DFT results

A neutral Ru vacancy in RuCuCo2Al4 (I4/mmm) (32-atom cell, from the pure elements) was studied in vdW-DF2, where its formation energy equals 1.20 eV. Within r²SCAN, SnSiGe2 (Pmc21) is found to have a unit-cell parameter a of 4.121 Å, a unit-cell parameter b of 8.272 Å and a cell parameter along the c axis of 11.64 Å. Within r²SCAN, hexagonal Zr4GaPN2 (P-6m2, hexagonal) is found to have an E_form of -1.46 eV/atom. A (11-20)-oriented surface of NiAs-type TiS (film 8.0 angstroms in thickness) was studied in HSE06, where its DOS near EF (about ±0.2 eV) equals 0.370 states/eV per atom. Within r2SCAN+rVV10+SOC, monoclinic Hf2Ti2SnS10 (C2/m, monoclinic) is found to have a computed Eg of 0.66 eV. Within HSE06, hexagonal Sr3PdAl3Ge2 (P-62m, hexagonal) is found to have a DOS near EF (about ±0.4 eV) of 0.352 states/eV per atom, a Hill shear modulus of 37.76 GPa, a VRH Young's modulus of 92.82 GPa, a C11 of 87.77 GPa, a C12 of 34.63 GPa and a C13 of 38.67 GPa. tetragonal La2BiTe (I41/amd, tetragonal) was studied in PBEsol, where its atomic volume equals 34.0 Å^3/atom. Within r²SCAN, tetragonal InAl4P5 (I-4, tetragonal) is found to have a unit-cell parameter a of 8.783 Å and a cell parameter along the c axis of 5.562 Å. Within PBEsol, a Hg_Zn center in monoclinic Sr2MnZnO2S2 (Cm, monoclinic) (1 out of 4) is found to have a net spin magnetic moment per cell of 0.000 Bohr magnetons and a highest spin moment of any atom of 3.574 Bohr magnetons. The (010) surface of PtNi2Cu3 (Cm) (6.5 Å film) was studied in r²SCAN, where its magnetization M equals 0.25 μB/atom. Within HSE06, a (100) thin film of CaVO3 (with a thickness of about 8 Å) (remark: doubtful) is found to have an IP of 5.29 eV. CaSb15Te12 (R3m) was studied in r²SCAN, where its unit-cell parameter a equals 8.624 Å and its cell parameter along the c axis equals 43.34 Å.